single Li atom on suspended pristine single-layer h-BN, 4% biaxial tension applied, at the relaxed adatom position / r2SCAN+rVV10 / net Bader charge of Li 0.19 e / Hirshfeld moment on Li 0.74 μB / total spin moment of the cell 1 μB / nearest-neighbour Li–N distance 2.41 Å
H atom loss from gaseous GeH<sub>2</sub>(NH<sub>2</sub>)<sub>2</sub> to form GeH(NH<sub>2</sub>)<sub>2</sub> / ωB97M-V//ωB97X-D3(BJ) (remark: not checked against measurements) / energy required to break the bond at T = 0 K 3.42 eV
scission of surface-bound Al(CH<sub>3</sub>)<sub>2</sub> into surface-bound Al(CH<sub>3</sub>) and CH<sub>3</sub> on the Al/Ir termination of IrAl(110) / optB88-vdW//rev-vdW-DF2 (remark: the same calculation in rev-vdW-DF2 missed its lab check) / forward barrier E<sub>a</sub>,fwd, referenced to the adsorbed reactant 0.28 eV
reaction NiF(OH)(g) + e⁻ → Ni(OH)(g) + F⁻(g) / B2GP-PLYP-D3(BJ)//ωB97X-D3(BJ) (remark: not checked against measurements; spin-contaminated; an electronic state is unsure) / minimum energy thermochemically required for the reaction at 0 K 2.11 eV
the second transition state in the aqueous cleavage of the Ga-P bond of Ga(OH)2(H2O)-PH2 (a cluster model of GaP) by HF, 3 further explicit waters, etchant at 1 mol/L, a path on which the metal first binds the new group; at this point: H transfer / ωB97M-V/SMD//B3LYP-D4 / Wiberg index of the scissile Ga–P bond to the leaving group 0.77 / intrinsic atomic orbital partial charge on the central gallium atom 1.21 e / partial charge on the leaving phosphorus from intrinsic atomic orbital analysis 0.02 e
clean Si(001)-2×1 at an in-plane strain of +1.5%, reaction Ge (second layer) + Si (top layer) → Ge (top layer) + Si (second layer) (direct exchange between the top two layers; the two bonded atoms swap places directly, with no adatom or vacancy to help), lateral cell area of 2.44 nm² / transition-state theory on HSE06-D3(BJ)//r2SCAN+rVV10 (remark: not checked against measurements; a bare dimer is flat rather than buckled in some state; a higher saddle may lie on the way; on this stretched face a flat dimer may be lower) / log k (base 10, s⁻¹), 400 °C -0.8 / log k (base 10, s⁻¹), 600 °C 2.5 / log k (base 10, s⁻¹), 800 °C 4.6 / log k (base 10, s⁻¹), 1000 °C 6.0
amorphous Ga-Zn-O with Ga:Zn = 2:1, O atom (bonded to 2 Ga and 1 Zn; 2.77 Å from the defect) at interstitial H (charge +1; as a hydroxyl; nearest metals Ga at 2.4 Å, Zn at 2.5 Å, Ga at 2.7 Å, Ga at 2.8 Å and Zn at 2.8 Å) / LAK on r2SCAN geometries (remark: such values missed their lab check; a learned potential made the glass) / oxygen-17 quadrupolar coupling C_Q 4.98 MHz
a-HfO<sub>2</sub> (6.7 OH/nm²), Zr atom (bonded to 4 Cl, and to 2 O of the surface) of intact adsorbed ZrCl4, areal coverage of 0.84 per square nanometer / HSE06 ΔSCF on r2SCAN+rVV10 geometries (remark: not checked against measurements; one small patch, and a learned potential made the glass; a bond of the surface opens; less sure for a transition metal in a compound) / Zr 3d5/2 binding energy shift relative to Zr bonded to 4 Cl in gas-phase ZrCl<sub>4</sub> -2.55 eV
Si(110) surface with all other surface sites capped by H, reaction Ge2H6(g) → Ge2H5* + H* (dissociative adsorption) at two bonded surface atoms (bare Si and bare Si), lateral cell area of 1.25 nm² / HSE06-D3(BJ)//r2SCAN+rVV10 (remark: not checked against measurements; other bonds change too; the product isn't quite the equation's) / overall reaction energy, from the separated reactants to the product -1.51 eV
pyrrole adsorbed on bare Cu(111), associative (non-dissociative) adsorption at 1.14 nm⁻² / r2SCAN+rVV10 / adsorption-induced deformation energy of the surface 0.05 eV / energy cost of distorting the adsorbate from its free geometry to its adsorbed geometry 0.04 eV / interaction energy of the deformed adsorbate and surface -0.98 eV / E<sub>ads</sub>,nl (nonlocal dispersion part of the adsorption energy) -0.44 eV
β-Si<sub>3</sub>N<sub>4</sub>(0001) termination carrying 6.0 NH<sub>2</sub> + 6.0 NH per nm², surface N atom (bonded to 2 Si, and to Hf of the adsorbate; 1.5 Å below the adsorbate-free surface's top heavy atom) beside the adsorbed product of the step Hf-N-H* + TaCl5 → Hf-N-TaCl4* + HCl (earlier: HfCl4 binds at N-H and loses Cl as HCl, then NH3 replaces the grafted group's Cl with NH2, releasing HCl (three times)), areal coverage of 0.67 per square nanometer / r2SCAN on r2SCAN+rVV10 geometries (remark: the product may have lower forms) / N Bader charge (ground state) -2.15 e / Bader atomic charge q(N) in the core-hole final state, hole charge counted -1.63 e
amorphous Ga-Zn-O with Ga:Zn = 1:5, Zn atom (bonded to 3 O and 1 H; to 4 O without the defect; 1.83 Å from the defect) at an O vacancy holding one H (charge +1; as H on metal; the missing O was bonded to 4 Zn; nearest metals Zn at 1.8 Å, Zn at 1.9 Å, Zn at 1.9 Å, Zn at 2.7 Å and Ga at 3.8 Å) / r2SCAN (remark: such values missed their lab check; a learned potential made the glass) / zinc-67 quadrupolar coupling C_Q -21.2 MHz / asymmetry parameter η of the electric field gradient tensor 0.62